Calculated properties

Crystal  Case  Functional  Result
the transition state of the gas-phase ligand exchange WH3Br2 + SiH4 → WH4Br + SiH3Br  doublet path  ωB97X-D3(BJ)  W···Br separation in the bond undergoing cleavage 2.60 Å; Mayer bond index of the breaking W···Br bond 0.64; Si···H separation in the bond undergoing cleavage 2.09 Å; Mayer bond index of the breaking Si···H bond 0.15; length of the developing tungsten–hydrogen bond 1.69 Å; Mayer's bond order for the nascent tungsten-hydrogen bond 0.78
product complex for the gas-phase ligand-exchange reaction WBr5 + Al(CH3)3 → W(CH3)Br4 + Al(CH3)2Br  doublet  ωB97X-D3(BJ)  length of the W–Br bond that is cleaved in the reaction 2.68 Å; W-Br MBO (bond broken on reaction) 0.58; length of the Al–C bond that is cleaved in the reaction 3.68 Å; Al-C MBO (bond broken on reaction) 0.00; W–C distance (bond formed in the reaction) 2.13 Å; W-C MBO (bond formed on reaction) 1.13